Calculated properties

Calculations on the V_C–H complex in trigonal tungsten semicarbide (W₂C) (P3̄1m) (the lowest of the inequivalent C sites, H next to 6 W) with r2SCAN meta-GGA yield a minimum H-W distance of 2.07 Å and a d(H–V_C) with the vacancy at the nearest ideal C site of 0.00 Å.